| Compound | System | Functional | Remark | Result |
|---|---|---|---|---|
| H$_3$PO$_4$-induced splitting of the Si–N bond in a water-solvated silicon nitride cluster (Si(NHSiH$_3$)(NH$_2$)$_2$-NH$_2$) | plus 3 explicit H2O, etchant conc. 1 M, proceeding associatively | ωB97M-V/SMD//B3LYP-D4 | this method missed its lab check; ωB97M-V's Si-N barriers are far below those from measured etch rates | Gibbs free energy barrier at 25 °C (largest rise from the reactants or any preceding minimum) 37.9 kJ/mol; base-10 logarithm of the per-bond Eyring rate in s⁻¹ at 25 °C and an etchant concentration of 1 mol L⁻¹ 6.2 |
| cleavage of the Si–O bond in Si(CH$_3$)(OH)$_2$-OSiH$_3$, a molecular model of low-k organosilicate glass, by aqueous HCl | with 3 extra water molecules treated explicitly, 1 mol L⁻¹ preassembled etchant, via an associative pathway | PBE0-D3(BJ)/SMD//B3LYP-D4 | this method missed its lab check | Gibbs free energy barrier at 25 °C (largest rise from the reactants or any preceding minimum) 87.9 kJ/mol; log10 k (Eyring, per bond, k in s⁻¹, 25 °C, 1 M preassociated etchant) -2.6 |
| the aqueous cleavage of the Si-H bond of SiH-H on an edge of a ten-atom cage cut from silicon and capped with H, as on a (100) face (a cluster model of silicon) by F⁻ | 3 further explicit waters, etchant at 1 mol/L, associative path | r2SCAN-D4/SMD//B3LYP-D4 | this method missed its lab check | Gibbs free energy barrier at 25 °C (largest rise from the reactants or any preceding minimum) 103.1 kJ/mol; base-10 logarithm of the per-bond Eyring rate in s⁻¹ at 25 °C and an etchant concentration of 1 mol L⁻¹ -5.3 |
| HF-mediated Si–O bond scission in the SiO$_2$ model cluster Si(OH)$_3$-OSiH$_3$ in water | plus 2 explicit H2O, etchant conc. 1 M, proceeding associatively | LC-ωPBE-D3(BJ)/SMD//B3LYP-D4 | this method missed its lab check | Gibbs free energy barrier at 25 °C (largest rise from the reactants or any preceding minimum) 67.0 kJ/mol; base-10 logarithm of the per-bond Eyring rate in s⁻¹ at 25 °C and an etchant concentration of 1 mol L⁻¹ 1.1 |
| H$_2$SO$_4$-induced splitting of the Si–N bond in a water-solvated silicon nitride cluster (Si(NH$_2$)$_2$(OH)-NHSiH$_3$) | with 3 extra water molecules treated explicitly, 1 mol L⁻¹ preassembled etchant, via an associative pathway | ωB97M-V/C-PCM//B3LYP-D4 | this method missed its lab check; probably overstates the barrier, as another protonated group would leave first; ωB97M-V's Si-N barriers are far below those from measured etch rates | Gibbs free energy barrier at 25 °C (largest rise from the reactants or any preceding minimum) 44.9 kJ/mol; log10 k (Eyring, per bond, k in s⁻¹, 25 °C, 1 M preassociated etchant) 4.9 |
| wet-etch step in which aqueous F⁻ together with NH$_4$⁺ breaks the Si-O bond of Si(OSiH$_3$)$_2$F-OSiH$_3$ (cluster model for SiO$_2$) | with 3 extra water molecules treated explicitly, 1 mol L⁻¹ preassembled etchant, via an associative pathway | ωB97M-V/SMD//B3LYP-D4 | this method missed its lab check | Gibbs free energy barrier at 25 °C (largest rise from the reactants or any preceding minimum) 70.7 kJ/mol; log10 k (Eyring, per bond, k in s⁻¹, 25 °C, 1 M preassociated etchant) 0.4 |
| aqueous-phase scission of the silicon–oxygen bond in SiF$_3$-OSiH$_3$ (a molecular model for SiO$_2$) by the F⁻ ion | plus 3 explicit H2O, etchant conc. 1 M, proceeding associatively | LC-ωPBE-D3(BJ)/SMD//B3LYP-D4 | this method missed its lab check; rough, as its top isn't a saddle | Gibbs free energy barrier at 25 °C (largest rise from the reactants or any preceding minimum) 51.8 kJ/mol; base-10 logarithm of the per-bond Eyring rate in s⁻¹ at 25 °C and an etchant concentration of 1 mol L⁻¹ 3.7 |
| aqueous cleavage of the Ge-Ge bond of Ge(OGeH3)3-GeH3 (a cluster model of germanium under its native oxide) by OH⁻ | plus 3 explicit H2O, etchant conc. 1 M, proceeding associatively | r2SCAN-D4/SMD//B3LYP-D4 | this method missed its lab check; ωB97M-V's barriers for Ge and SiGe are far above those from measured etch rates | Gibbs free energy barrier at 25 °C (largest rise from the reactants or any preceding minimum) 71.8 kJ/mol; base-10 logarithm of the per-bond Eyring rate in s⁻¹ at 25 °C and an etchant concentration of 1 mol L⁻¹ 0.2 |
| aqueous reaction between the HF$_2$⁻ anion and Si(SiH$_3$)$_2$(OH)-H (a cluster analogue of silicon) that breaks the Si–H bond | plus 3 explicit H2O, etchant conc. 1 M, proceeding associatively | LC-ωPBE-D3(BJ)/SMD//B3LYP-D4 | this method missed its lab check | Gibbs free energy barrier at 25 °C (largest rise from the reactants or any preceding minimum) 59.7 kJ/mol; base-10 logarithm of the per-bond Eyring rate in s⁻¹ at 25 °C and an etchant concentration of 1 mol L⁻¹ 2.3 |
| joint attack of HF and H$_3$O⁺ on Si(OH)$_3$-OSn(OH)$_3$ (a cluster representing tin silicate) that breaks the Si–O bond in water | with 3 extra water molecules treated explicitly, 1 mol L⁻¹ preassembled etchant, via an associative pathway | ωB97M-V/C-PCM//B3LYP-D4 | this method missed its lab check; the metal has fewer neighbors than in many solids, so may react far more easily than its film; the metal may hold too few waters; forms with a further bridge, which can be much lower, were left out | Gibbs free energy barrier at 25 °C (largest rise from the reactants or any preceding minimum) 53.2 kJ/mol; log10 k (Eyring, per bond, k in s⁻¹, 25 °C, 1 M preassociated etchant) 3.5 |
| H$_2$O$_2$-induced Ta–N bond breaking without O–O dissociation at an oxidized tantalum nitride surface in water (cluster model: TaO(OH)$_2$-NHTaO(OH)$_2$) | 3 extra explicit H2O, [etchant] = 1 M, incoming ligand coordinates to the metal first | ωB97M-V/SMD//B3LYP-D4 | this method missed its lab check; rough, as its top isn't a saddle; the metal has fewer neighbors than in many solids, so may react far more easily than its film; the metal may hold too few waters; ωB97M-V's barriers on metals are below measured ones; forms with a further bridge, which can be much lower, were left out | Gibbs free energy barrier at 25 °C (largest rise from the reactants or any preceding minimum) 31.3 kJ/mol; base-10 logarithm of the per-bond Eyring rate in s⁻¹ at 25 °C and an etchant concentration of 1 mol L⁻¹ 7.3 |
| hydrolysis of the Ge-Ge bond in Ge(GeH$_3$)F$_2$-GeH$_3$ (a cluster model of germanium) in aqueous solution | microsolvated by 3 additional waters, in pure water, direct adduct-free channel | ωB97M-V/C-PCM//B3LYP-D4 | this method missed its lab check; ωB97M-V's barriers for Ge and SiGe are far above those from measured etch rates | Gibbs free energy barrier at 25 °C (largest rise from the reactants or any preceding minimum) 152.3 kJ/mol; log10(k$_{Eyring}$/s⁻¹) per bond at 25 °C in pure water -13.9 |